Simulation summary

DFT-r2SCAN predicts that Cu₃La₃As₄ (space group I4̄3d, cubic) has an occupied As 4s band center relative to the valence band maximum of -10.48 eV, a 4p-projected electron count per As site in the occupied bands of 3.9 and an occupied As 4p band center relative to the valence band maximum of -2.44 eV.
DFT-r2SCAN predicts that IrLaSb (space group P6̄2m, hexagonal) has a 5d-projected electron count per La site in the occupied bands of 2.2, an occupied La 5d band centre relative to EF of -3.14 eV, a 4f-projected electron count per La site in the occupied bands of 0.2, an occupied La 4f band centre relative to EF of -2.23 eV, a 5d-projected electron count per Ir site in the occupied bands of 8.1 and an occupied Ir 5d band centre relative to EF of -2.79 eV.